1. hexagonal AlN(10-10)/cubic CsPbF₃(100): r2SCAN+rVV10 interface separation energy 2.08 J/m^2, d_min (film–substrate) 1.75 Å, potential step due to the interface dipole 0.927 eV
2. Hf5Si3N (space group P63/mcm), partner: MgO(001): r2SCAN+rVV10 interfacial adhesion work with MgO(001) computed using r2SCAN+rVV10 1.10 J/m^2, W_ad/W_coh with MgO(001) (r²SCAN+rVV10) 0.21
3. ScAl₇O₁₂ (space group R-3, No. 148): DFT-r2SCAN volume per atom 8.9 Å³ per atom
4. hexagonal NbSe₂(0001)/monoclinic TaAs₂(10-1), coincidence cell 2: r2SCAN+rVV10 interface separation energy 0.381 J/m^2, d_min (film–substrate) 2.69 Å, work function difference (NbSe₂ minus TaAs₂) 0.656 eV
5. WC-type ZrTe(10-11)/hexagonal GaN(10-10), coincidence cell 2: r2SCAN+rVV10 (remark: this method failed a lab check: work of separation) interface separation energy 2.46 J/m^2
6. amorphous SiO₁.₂₂N₀.₅₂/4H-SiC interface: DFT-r2SCAN (remark: a learned potential made the glass) insulator density 2.41 g cm⁻³, relative permittivity of the insulating film at optical frequencies 2.59
7. Fm-3m Au(111) on P-3m1 MgCl2(0001): r2SCAN+rVV10 d_min (film–substrate) 3.27 Å, potential step due to the interface dipole 0.626 eV
8. cubic GaP(110)/hexagonal AlN(11-20) junction: r2SCAN+rVV10 with HSE06 band edges ΔE_v (GaP relative to AlN) 2.16 eV, ΔE_c (GaP relative to AlN) -1.27 eV
9. cubic RuAl(110)/TiO₂(101) [I4₁/amd]: r2SCAN+rVV10 (remark: this method failed a lab check: work of separation) interface separation energy 1.39 J/m^2
10. hexagonal MgTe(11-20)/hexagonal ZnO(11-20): r2SCAN+rVV10 interface separation energy 0.947 J/m^2, d_min (film–substrate) 1.99 Å, potential step due to the interface dipole 0.623 eV
11. mullite-type Bi₂Al₄O₉(010)/tetragonal CuGaSe₂(110): r2SCAN+rVV10 interface separation energy 0.378 J/m^2, d_min (film–substrate) 1.93 Å, potential step due to the interface dipole -2.05 eV
12. NbSi₂/InAs(001) stack: r2SCAN with HSE06 band edges (remark: this method failed a lab check: a barrier's change between two contacts on one III–V crystal; this method failed a lab check: a barrier's change between two nitrides or other such compounds on Si or Ge) electron Schottky barrier -0.328 eV, hole Schottky barrier 0.577 eV
13. Cmcm ScSi(010) on Fm-3m CaO(100): r2SCAN+rVV10 with HSE06 band edges (remark: this method failed a lab check: a barrier's change between two metals on one substrate) electron Schottky barrier 0.720 eV, hole Schottky barrier 4.59 eV
14. cubic ZrN(100)/cubic LaSn₃(100): r2SCAN+rVV10 interface separation energy 2.07 J/m^2, d_min (film–substrate) 2.37 Å, work function difference (ZrN minus LaSn₃) -1.11 eV
15. Zn₂GaTaN₄ (space group Pmn2₁, No. 31), partner: Ag(001): r2SCAN+rVV10 W_ad on Ag(001) (r²SCAN+rVV10) 1.24 J/m^2, wetting ratio W_ad/2γ with Ag(001) (r²SCAN+rVV10) 0.48, interface energy with Ag(001) (r2SCAN+rVV10) 1.30 J/m^2
16. P41212 SiO2(100) on Fd-3m Si(111), fit 2: r2SCAN+rVV10 with HSE06 band edges ΔE_v (SiO₂ relative to Si) -3.68 eV, ΔE_c (SiO₂ relative to Si) 2.76 eV; vs measured: the interface of Si with SiO2 (amorphous): conduction band offset = 3.15 eV (SiO2's edge is the higher, film, internal photoemission); the interface of SiO2 with Si: valence band offset = 4.7 eV (Si's edge is the higher, approximate; thermally grown amorphous oxide on silicon)
17. cubic RbF(100)/orthorhombic CaZrO₃(001), coincidence cell 2: r2SCAN+rVV10 interface separation energy 0.535 J/m^2, d_min (film–substrate) 2.22 Å, potential step due to the interface dipole -2.83 eV
18. trigonal MgI₂(0001)/orthorhombic Rb₂PtS₂(001), coincidence cell 3: r2SCAN+rVV10 interface separation energy 0.217 J/m^2, d_min (film–substrate) 3.64 Å, potential step due to the interface dipole 0.878 eV
19. tetragonal ZnP₂(001)/cubic ZnSe(100): r2SCAN+rVV10 interface separation energy 0.475 J/m^2, d_min (film–substrate) 2.32 Å, potential step due to the interface dipole -0.334 eV
20. monoclinic Pd₅B₂(100)/cubic AlSb(110) Schottky contact: r2SCAN+rVV10 with HSE06 band edges (remark: this method failed a lab check: a barrier's change between two metals on one substrate) electron Schottky barrier 1.07 eV, hole Schottky barrier 0.483 eV
21. hexagonal AlN(10-10)/orthorhombic CdP₂(100), coincidence cell 2: r2SCAN+rVV10 interface separation energy 1.35 J/m^2, d_min (film–substrate) 2.23 Å, potential step due to the interface dipole -0.137 eV
22. SrAlSiN₃ (space group Cc, No. 9): DFT-HSE06 computed E_g (direct) 4.74 eV, computed fundamental gap including spin–orbit effects 4.59 eV
23. rhombohedral RbTmO₂(10-14)/C-type Dy₂O₃(110): r2SCAN+rVV10 interface separation energy 1.39 J/m^2, d_min (film–substrate) 2.21 Å, potential step due to the interface dipole -0.646 eV
24. Fm-3m Ir(110) on I-4 Ni3P(110): r2SCAN+rVV10 interface separation energy 3.87 J/m^2, d_min (film–substrate) 2.27 Å, work function difference (Ir minus Ni₃P) 0.250 eV